First-principles data

1. Pr2SbO2 (I4/mmm), wavelength: 555, thickness: 200: PBEsol lowest principal plasma energy 0.26 eV, intermediate-to-maximum principal plasma frequency ratio 1, photon-energy span of the optically clear window above the lowest-lying plasmon mode 0.55 eV, reflectance at 555 nm 14 %, localized surface plasmon resonance quality factor −ε<sub>1</sub>/ε<sub>2</sub> at 555 nm 0.00, CIELAB L* 45.6
2. YScZn (P4/nmm), wavelength: 633, thickness: 10: PBEsol lowest principal plasma energy 1.61 eV, intermediate-to-maximum principal plasma frequency ratio 1, reflectance at 633 nm 58 %, localized surface plasmon resonance quality factor −ε<sub>1</sub>/ε<sub>2</sub> at 633 nm 0.32, CIELAB L* 78, a* value 5
3. Hf<sub>2</sub>YN<sub>3</sub> (P-3m1, no. 164): r2SCAN lowest principal plasma energy 6.81 eV, intermediate-to-maximum principal plasma frequency ratio 1, solar absorptivity of a planar surface 17 %, daylight transmittance at a film thickness of 10 nm 79 %, localized surface plasmon resonance quality factor −ε<sub>1</sub>/ε<sub>2</sub> at 633 nm 6.93, reflectance at 633 nm 92 %
4. Ru3Si7 (Im-3m), wavelength: 555, thickness: 200: PBEsol lowest principal plasma energy 2.94 eV, intermediate-to-maximum principal plasma frequency ratio 1, reflectance at 555 nm 30 %, localized surface plasmon resonance quality factor −ε<sub>1</sub>/ε<sub>2</sub> at 555 nm 0.00, CIELAB L* 62.1, a* value 2
5. La2YC6 (C2/m): r2SCAN lowest principal plasma energy 5.23 eV, intermediate-to-maximum principal plasma frequency ratio 0.78, solar absorptivity of a planar surface 24 %, daylight transmittance at a film thickness of 10 nm 86 %, localized surface plasmon resonance quality factor −ε<sub>1</sub>/ε<sub>2</sub> at 633 nm 4.89, reflectance at 633 nm 85 %
6. Sc4Zn (C2/m), wavelength: 633, thickness: 10: r2SCAN lowest principal plasma energy 1.06 eV, intermediate-to-maximum principal plasma frequency ratio 0.71, reflectance at 633 nm 55 %, localized surface plasmon resonance quality factor −ε<sub>1</sub>/ε<sub>2</sub> at 633 nm 0.15, CIELAB L* 78, a* value 2
7. ScBa<sub>2</sub>O<sub>4</sub> (I4/mmm, no. 139): r2SCAN lowest principal plasma energy 1.22 eV, intermediate-to-maximum principal plasma frequency ratio 0.69, solar absorptivity of a planar surface 79 %, daylight transmittance at a film thickness of 20 nm 95 %
8. NiLa<sub>2</sub>P<sub>2</sub> (P6<sub>3</sub>/mmc, no. 194), wavelength: 633, thickness: 10: PBEsol lowest principal plasma energy 1.36 eV, intermediate-to-maximum principal plasma frequency ratio 1, reflectance at 633 nm 45 %, localized surface plasmon resonance quality factor −ε<sub>1</sub>/ε<sub>2</sub> at 633 nm 0.00, CIELAB L* 68, a* value 5
9. Hg<sub>4</sub>Na<sub>6</sub>Cs (P-6m2, no. 187): r2SCAN lowest principal plasma energy 1.85 eV, intermediate-to-maximum principal plasma frequency ratio 0.64, solar absorptivity of a planar surface 28 %, daylight transmittance at a film thickness of 10 nm 56 %, localized surface plasmon resonance quality factor −ε<sub>1</sub>/ε<sub>2</sub> at 350 nm 0.90, reflectance at 350 nm 40 %
10. Ta<sub>12</sub>K<sub>3</sub>O<sub>31</sub> (Pm, no. 6): r2SCAN lowest principal plasma energy 0.00 eV, intermediate-to-maximum principal plasma frequency ratio 0.00, solar absorptivity of a planar surface 84 %, daylight transmittance at a film thickness of 10 nm 94 %, localized surface plasmon resonance quality factor −ε<sub>1</sub>/ε<sub>2</sub> at 633 nm 0.00, reflectance at 633 nm 15 %
11. Ca<sub>7</sub>Sb<sub>3</sub>N<sub>2</sub> (I4/mmm, no. 139), wavelength: 633, thickness: 10: PBEsol lowest principal plasma energy 1.39 eV, intermediate-to-maximum principal plasma frequency ratio 1, reflectance at 633 nm 25 %, localized surface plasmon resonance quality factor −ε<sub>1</sub>/ε<sub>2</sub> at 633 nm 0.00, CIELAB L* 61, a* value -2
12. Hf<sub>3</sub>C<sub>2</sub>N (Immm, no. 71), wavelength: 555, thickness: 200: PBEsol lowest principal plasma energy 5.49 eV, intermediate-to-maximum principal plasma frequency ratio 0.95, reflectance at 555 nm 29 %, localized surface plasmon resonance quality factor −ε<sub>1</sub>/ε<sub>2</sub> at 555 nm 0.00, CIELAB L* 61, a* value 0.00